{"formula": "orthorhombic PbCdSe2", "sg": "Pmc2_1, orthorhombic", "xc": "GLLB-SC", "harmonic average of the effective mass of holes over crystal directions [m_0]": 0.648}
{"formula": "monoclinic K4SSe", "sg": "C2/m, monoclinic", "xc": "r2SCAN-L", "remark": "doubtful", "harmonic average of the effective mass of holes over crystal directions [m_0]": 1.175}
{"formula": "monoclinic Ga2Si2O7", "sg": "C2/m, monoclinic", "xc": "GGA-PBEsol", "harmonic average of the effective mass of holes over crystal directions [m_0]": 1.537, "VRH shear modulus G [GPa]": 60.71, "Young's modulus (Voigt–Reuss–Hill average) [GPa]": 164.2, "highest zone-center phonon frequency of the computed cell [cm^-1]": 1197, "polycrystalline Poisson's ratio ν (Hill average)": 0.352, "longitudinal wave velocity of the polycrystalline aggregate [km/s]": 7.727}
{"formula": "orthorhombic Ga2Al3As3Sb2", "sg": "Imm2, orthorhombic", "xc": "DFT-LDA", "harmonic average of the effective mass of holes over crystal directions [m_0]": 0.125}
{"formula": "tetragonal Zn8SeTe7", "sg": "P-4m2, tetragonal", "xc": "BLYP+D3(BJ)", "harmonic average of the effective mass of holes over crystal directions [m_0]": 0.199}
{"formula": "rhombohedral In2Al5P3Sb4", "sg": "R3m, rhombohedral", "xc": "r2SCAN+D3(BJ)", "remark": "doubtful: the gap is so narrow that the bands may be inverted", "harmonic average of the effective mass of holes over crystal directions [m_0]": 0.224}
{"formula": "orthorhombic Na4Br2IClF4", "sg": "Amm2, orthorhombic", "xc": "r2SCAN meta-GGA", "harmonic average of the effective mass of holes over crystal directions [m_0]": 2.220}
{"formula": "Ba4MgTe5", "sg": "I4/mmm", "xc": "BLYP", "harmonic average of the effective mass of holes over crystal directions [m_0]": 0.523}
{"formula": "Ca2AgGaTe4", "sg": "I-42m", "xc": "DFT-LDA", "harmonic average of the effective mass of holes over crystal directions [m_0]": 1.374}
{"formula": "monoclinic Ca2Ti2SnSiO10", "sg": "C2, monoclinic", "xc": "r2SCAN+D3(BJ)-ATM", "remark": "doubtful", "harmonic average of the effective mass of holes over crystal directions [m_0]": 1.876}
{"formula": "Sc6GaN7", "sg": "I4/mmm", "xc": "r2SCAN meta-GGA", "harmonic average of the effective mass of holes over crystal directions [m_0]": 0.364}
{"formula": "NaSr2AcTe3Se", "sg": "Pm", "xc": "r2SCAN meta-GGA", "harmonic average of the effective mass of holes over crystal directions [m_0]": 0.569, "highest zone-center phonon frequency of the computed cell [cm^-1]": 157.0, "mixing energy relative to NaSr2AcTe4 and NaSr2AcSe4 in the P2/m structure [meV/atom]": 5.331}
{"formula": "tetragonal Li2GaScO4", "sg": "I-4, tetragonal", "xc": "r2SCAN meta-GGA", "remark": "doubtful", "harmonic average of the effective mass of holes over crystal directions [m_0]": 8.581}
{"formula": "trigonal SrAg2S2", "sg": "P-3m1, trigonal", "xc": "GGA-PBEsol", "harmonic average of the effective mass of holes over crystal directions [m_0]": 0.317, "VRH shear modulus G [GPa]": 26.78, "Young's modulus (Voigt–Reuss–Hill average) [GPa]": 70.76, "elastic tensor component C11 [GPa]": 108.9, "elastic tensor component C12 [GPa]": 47.23}
{"formula": "orthorhombic AlB4N3P2", "sg": "Imm2, orthorhombic", "xc": "GGA-PBEsol", "harmonic average of the effective mass of holes over crystal directions [m_0]": 0.396, "VRH shear modulus G [GPa]": 121.3, "Young's modulus (Voigt–Reuss–Hill average) [GPa]": 303.7, "polycrystalline Poisson's ratio ν (Hill average)": 0.252, "longitudinal wave velocity of the polycrystalline aggregate [km/s]": 10.80}
{"formula": "orthorhombic Zn2SeTe", "sg": "Pmn2_1, orthorhombic", "xc": "r2SCAN meta-GGA", "harmonic average of the effective mass of holes over crystal directions [m_0]": 0.431}